At the GGA-PBE level, Ba2ZrTiO6 [Pmm2, #25] (ε_biax = -3% in the (001) plane) shows a calculated smallest direct gap of 3.097 eV.

At the r2SCAN+rVV10 level, Sn2SeTe [Pmn21] (on the lattice of Ge2SeTe) shows a density of states within about 0.2 eV of the Fermi level of 0.060 states/eV per atom.

According to HSE, CaFeSi2O6 [C2/c, #15] (FM state) has a calculated band gap of 3.43 eV.

At the PBE+U level, Bi2Cr3SbO9 [C2/m, #12] shows a net moment of 0.00 μB per atom.

At the GGA-PBEsol level, NbAl12 [Im-3, #204] shows a density of states within about 0.4 eV of the Fermi level of 0.467 states/eV per atom.

At the PET-OMat-S (machine-learned potential) level, In3PAs2 [Imm2, #44] shows an elastic Debye temperature of 252.7 K.

At the PET-OMAD-S (machine-learned potential) level, ZrSF2 [P4/mmm] shows an elastic constant C44 of 20.93 GPa, a Poisson's ratio (Hill average) of 0.305, a longitudinal speed of sound in a polycrystal of 6.777 km/s, a transverse speed of sound in a polycrystal of 3.591 km/s and an elastic Debye temperature of 433.1 K.

According to GGA-PBE, AlB2-type ScB2 has a lowest optical phonon at the zone centre (negative if imaginary) of 413.0 cm⁻¹.

According to GGA-PBEsol, BaF2 [Fm-3m] (on the lattice of SrF2) has a mean distance to the nearest neighbour of 2.496 Å and a mean distance from the Ba site to its 8 nearest neighbours of 2.496 Å.

At the PBE+D3 level, CdTe [P63/mmc, #194] (remark: doubtful: it includes the strain energy of another functional's geometry) shows an energy relative to the rocksalt structure of 41.27 meV/atom.

According to GGA-PBE, ZrTiSi4 [F222] has a volume of 15.5 Å³ per atom.

At the DFT-LDA level, an ultrathin sheet of SnPtTe4 shows a work function of 4.93 eV.

According to GGA-PBEsol, Sr3Hf2ZrO9 [P4/mmm, #123] has a volume of 13.9 Å³ per atom.

According to GGA-PBE, ordered Sc0.5Ga0.5N [P4/mmm, #123] (-0.8% uniaxial strain parallel to [110]) has an energy relative to the unstrained cell of 0.582 meV/atom and a uniaxial stress, positive in tension of -2.198 GPa.

At the PBE0 level, Si2GeSn [Pmm2] (+1% biaxial strain in the (001) plane) (remark: doubtful: the step to a band edge, which was taken from another method's bands, may not hold here) shows a calculated band gap of 1.35 eV.

At the GGA-PBEsol level, ordered Hf0.75Ti0.25O2 [I-42m, #121] (at 16 GPa) shows a change in volume of -6.502 %.